Calculated properties

Task: estimate the transition-state theory on r²SCAN+rVV10 result for the reaction Mo(MeCp)(CO)2(NO) → O* + C8H7MoNO2* (Mo(MeCp)(CO)2(NO) = dicarbonyl(methylcyclopentadienyl)(nitrosyl)molybdenum) at a full inhibitor layer of butanethiol (bound by BuSH → C4H9S* + ½ H2; 6.1 per nm²), less one molecule per cell, on clean W(110) (cell footprint 1.48 nm², gas pressure set to 10 Pa) (remark: not checked against measurements; a spectator ligand has slipped on or left its metal; from a constrained structure, not a true saddle; the inhibitors move aside, over an unknown barrier; the reference layer relaxed to a lower form; the top may be a constrained point on the way into the layer; with estimated vibrations).
Answer: log10(r_net / s⁻¹) per site at 150 °C, competing reactions neglected -15.7, log10(r_net / s⁻¹) per site at 250 °C, competing reactions neglected -13.1 and log10(r_net / s⁻¹) per site at 350 °C, competing reactions neglected -11.3

Q: What does transition-state theory on optB88-vdW//r²SCAN+rVV10 give for the reaction [C6H13S]* + MoCl5 → Cl* + [C6H13S]MoCl4 at a full inhibitor layer of hexanethiol (bound by HexSH → C6H13S* + ½ H2; 5.6 per nm²), less one molecule per cell, on bare TiN(100) slab (cell footprint 1.78 nm², gas pressure set to 10 Pa) (remark: not checked against measurements; from a constrained structure, not a true saddle; the adsorbed precursor is ionized, so this holds only at about one per cell; the products lie above the transition state; with estimated vibrations)?
A: The log10(r_net / s⁻¹) per site at 400 °C, competing reactions neglected is 0.3 and the log10(r_net / s⁻¹) per site at 550 °C, competing reactions neglected is -0.1.

Q: What does HSE06-D3(BJ)//r²SCAN+rVV10 give for the reaction O-H* + MoCl5 → O-MoCl4* + HCl at a full inhibitor layer of (dimethylamino)dimethyl(3,3,3-trifluoropropyl)silane (bound by SiMe2(C2H4CF3)(NMe2) + H* → SiC5H10F3* + C2H7N; 2.1 per nm²) on a-SiO2 slab with 4.1 surface OH per nm² (supercell area of 1.45 nm²) (remark: not checked against measurements; one patch of a glass that a learned potential made; the slab has a lower form)?
A: The energy of the adsorbed products relative to the separated reactants is 0.52 eV and the reaction energy including product desorption, relative to the separated reactants is 0.26 eV.

Q: What does HSE06-D3(BJ)//r²SCAN+rVV10 give for the reaction RuCp2 → Ru(C5H5)* + C5H5* (RuCp2 = bis(cyclopentadienyl)ruthenium) on hydroxylated monoclinic HfO2(-111), with 2.3 terminal OH and 2.3 bridging OH per nm² (1.31 nm² cell) (remark: r2SCAN+rVV10 missed its lab check on barriers)?
A: The TS energy relative to separated reactants is 1.12 eV.

Task: estimate the r²SCAN+rVV10 result for the reaction [C5H14NSi]* + HfCl4 → Cl* + [C5H14NSi]HfCl3* at a full inhibitor layer of (dimethylamino)trimethylsilane (bound by SiMe3(NMe2) → SiC5H14N* + ½ H2; 1.9 per nm²) on clean Cu(110) (supercell area of 1.08 nm²) (remark: not checked against measurements; from a constrained structure, not a true saddle; the top may be a constrained point on the way into the layer).
Answer: TS energy relative to separated reactants -0.59 eV

Q: What does rev-vdW-DF2//r²SCAN+rVV10 give for the reaction Hf(MeCp)2Me2 → C14H19Hf* + H* (by C-H scission; Hf(MeCp)2Me2 = dimethylbis(methylcyclopentadienyl)hafnium) at a full inhibitor layer of aniline (bound by aniline → C6H6N* + ½ H2; 1.9 per nm²), less one molecule per cell, on clean Ru(0001) (supercell area of 1.57 nm²) (remark: not checked against measurements)?
A: The TS energy relative to separated reactants is -1.21 eV, the TS energy on the inhibited surface relative to that on the uninhibited surface, each at its best site is 0.89 eV and the energy of the adsorbed products relative to the separated reactants is -1.44 eV.

Task: estimate the transition-state theory on r²SCAN+rVV10 result for the reaction Si(OH)(OtBu)3 → Si(OtBu)3* + OH* (Si(OH)(OtBu)3 = tris(tert-butoxy)(hydroxy)silane) at a full inhibitor layer of butanethiol (bound by BuSH → C4H9S* + ½ H2; 5.9 per nm²), less one molecule per cell, on bare Mo(110) (1.54 nm² cell, gas at 10 Pa) (remark: not checked against measurements; a structure isn't fully relaxed; a surface atom is drawn up, over an unknown barrier; from a constrained structure, not a true saddle; the final products' energy is unknown; with estimated vibrations).
Answer: log10(r_net / s⁻¹) per site at 150 °C, competing reactions neglected -85.1, log10(r_net / s⁻¹) per site at 250 °C, competing reactions neglected -69.5 and log10(r_net / s⁻¹) per site at 350 °C, competing reactions neglected -58.9